an extra Ag atom in amorphous La2Si2O7 (charge +1, Fermi level at mid-gap, mean over cells' lowest sites) was studied in PBEsol on r2SCAN geometries (remark: not checked against measurements; a learned potential made the glass; the glass settled further in some cells), where its solution energy referenced to bulk Ag equals 1.23 eV and its incorporation energy relative to an isolated Ag atom equals -1.86 eV.
A Ta dopant on a Nb site (Ta_Nb) in trigonal Nb₂N (diniobium nitride) in P3̄1m was studied in optB86b-vdW on r2SCAN geometries (remark: not checked against measurements), where its solution energy of Ta relative to bulk Ta and bulk Nb equals 0.01 eV.
Interstitial Ga in ZrSi2 in Cmcm was studied in RPBE on r2SCAN geometries (remark: not checked against measurements; it pushes an atom of Si off its site), where its solution energy of Ga relative to bulk Ga equals 2.85 eV.
A S interstitial (Sᵢ) in cubic Ta (tantalum) in Im3̄m (most stable site, S next to 6 Ta, S taken from H2S with release of H2) was studied in PBEsol on rescaled r2SCAN geometries (remark: not checked against measurements), where its energy of solution ΔE_sol (ZPE not included) equals 0.00 eV and its solution energy including r2SCAN zero-point energy equals -0.06 eV.
An Ir dopant on a W site (Ir_W) in hexagonal WC (tungsten carbide) in P6̄m2 was studied in PBEsol on r2SCAN geometries (remark: not checked against measurements), where its solution energy of Ir relative to bulk Ir and bulk W equals 1.90 eV.
Within optB86b-vdW on r2SCAN geometries, a Mo dopant on a Ta site (Mo_Ta) in hexagonal TaN (tantalum nitride) in P6̄2m (the lowest of the inequivalent sites, rich limits set by the pure elements or spontaneous vacancies, ignoring other compounds) (remark: not checked against measurements; may not be converged with the cell's size) is found to have a Mo impurity formation energy in the Ta-rich limit, referenced to bulk Mo of 1.66 eV and a Mo impurity formation energy in the N-rich limit, referenced to bulk Mo of -1.02 eV.
Within r2SCAN on r2SCAN+rVV10 geometries, one Kr atom in amorphous Ga2O3 (at one cell's lowest site, centred 2.38 Å from the nearest atom of the undisturbed glass, closest contact Kr to O 2.68 Å) (remark: not checked against measurements; a learned potential made the glass) is found to have a solution energy E_sol (gas-phase reference, negative = bound) of 1.61 eV.
An Ir dopant on a Ta site (Ir_Ta) in hexagonal TaSi₂ (tantalum disilicide) in P6₂22 was studied in PBEsol on r2SCAN geometries (remark: not checked against measurements), where its solution energy of Ir relative to bulk Ir and bulk Ta equals 1.26 eV.